r2SCAN meta-GGA run on VCrFe4Pt18 (space group I4/mmm, #139), biaxially strained by -1.6% in the (001) plane (remark: not the ground state) finished: volume per atom = 14.5 A^3/atom
GFN1-xTB (tight binding) run on Zr3TiSe8 (space group Cmmm, #65), -1.5% strain applied along the [010] axis finished: volume per atom = 24.2 A^3/atom
r2SCAN meta-GGA run on Sc3As2Bi (space group P63/mmc, #194) finished: volume per atom = 22.6 A^3/atom
GGA-PBEsol run on In2Al6As7Sb (space group P3m1) finished: volume per atom = 24.9 A^3/atom
PET-OMat-S (machine-learned potential) run on NbSn (space group I4/mmm, #139) finished: volume per atom = 23.1 A^3/atom
PET-OMat-S (machine-learned potential) run on Mn3PtPdNi7 (space group Fmmm, #69) finished: volume per atom = 12.1 A^3/atom
HSE06 hybrid DFT run on MgPbZn2Se2S2 (space group Cm, #8) finished: volume per atom = 23.4 A^3/atom
r2SCAN meta-GGA run on Li10SiP2Se12 (space group P42mc), +0.5% uniaxial strain along [100] finished: volume per atom = 22.5 A^3/atom